First-principles data

GdLuTi4Ir4 (Cmmm) / r²SCAN / formation energy referenced to the I4/mmm phases of GdTi₂Ir₂ and LuTi₂Ir₂ 0.203 meV per atom / isotropic Poisson ratio (VRH) 0.393 / isotropic aggregate VP 4.266 km/s / transverse sound velocity vt of the polycrystalline aggregate 1.788 km/s / Debye temperature ΘD from the average sound velocity 225.3 K